m-HfO2, complex formed by Hf-site Ti and O-site N (TiHf–NO), global-minimum configuration found for each charge state | DFT-HSE06 (remark: the supercell may bias an open shell's anisotropy; not checked against measurements) | minimum eigenvalue of the elastic dipole tensor P(q = +2), electron chemical potential at the VBM (positive for a defect that expands the host): -7.2 eV | median eigenvalue of P_ij for q = +2 and E_F = E_v (positive = lattice expansion): -3.9 eV | maximum eigenvalue of the elastic dipole tensor P_ij for q = +2 and E_F = E_VBM (positive = expansive): 1.4 eV
the aqueous reaction HF + SiH(OH)2(OSiH3) → SiH3(OH) + SiHF(OH)2, undissociated molecules at 1 mol/L in pure water, no explicit solvent | r2SCAN-D4/SMD//B3LYP-D4 (remark: checked against only a few measurements; the continuum hydrates HF too weakly) | Gibbs free energy change for the reaction at 25 °C: -33.5 kJ/mol
clean alpha-phase Al2O3(0001) substrate after BH3 adsorption, molecular adsorption, coverage 0.73 nm⁻² | r2SCAN+rVV10 | distortion energy of the surface on adsorption: 0.51 eV | molecular deformation energy on adsorption: 1.20 eV | E_int between the deformed adsorbate and surface: -3.67 eV | nonlocal dispersion contribution to the adsorption energy: -0.15 eV | ΔE_ZPE on adsorption: 0.17 eV | highest-frequency harmonic mode of the adsorbate: 2625 1/cm
beta-Si3N4 in P63/m, interstitial C, charge +1, spin 1/2, about C1 symmetry, nucleus: N with 1 C at 1.36 Å and 2 Si at 1.72 Å, 1.36 Å from the atom with the most spin | DFT-HSE06 | a_iso(¹⁴N): -3.05 MHz | ¹⁴N dipolar HFCC A_dip (A∥ = A_iso + 2A_dip): 3.70 MHz | e²Qq/h (¹⁴N): -3.56 MHz | EFG asymmetry (V_xx − V_yy)/V_zz: 0.33 | Voronoi spin population of the atom: 0.053 electrons | N_s↑ − N_s↓ in the atom's PAW sphere: -0.001 electrons
the gas-phase dissociative ionization e⁻ + GeH3(tBu) → GeH2(tBu)⁺ + H + 2 e⁻ | B2GP-PLYP-D3(BJ)//ωB97X-D3(BJ) (remark: not checked against measurements) | thermochemical threshold at 0 K: 10.49 eV
intermediate of the gas-phase ligand exchange Ru(dmpd)2 + AlH3 → RuH(dmpd) + AlH2(dmpd), singlet, with both the old and the new bonds; dmpd: 2,4-dimethylpentadienyl | PW6B95-D3(BJ)//ωB97X-D3(BJ) (remark: not checked against measurements) | H(298 K) − ΣH(free reactants, 298 K): -96.7 kJ/mol
zinc-blende GaAs in F-43m, interstitial Zn, charge +2, no free-carrier scattering | HSE06 (partly with r2SCAN force constants) + T-matrix and Boltzmann transport (remark: the same calculation in r2SCAN missed its lab check on dopants that give free carriers; the defect's scattering is probably a little low) | number density of defects degrading the 300 K lattice thermal conductivity by 10%: 9.1e+18 cm^-3 | number density of defects degrading the 300 K lattice thermal conductivity by 50%: 1.5e+20 cm^-3
gas-phase ion-pair formation e⁻ + EtNH2 → CH3CHNH2⁺ + H⁻ + e⁻, parent molecule: ethylamine | ωB97M-V//ωB97X-D3(BJ) (remark: not checked against measurements) | thermochemical threshold at 0 K: 8.71 eV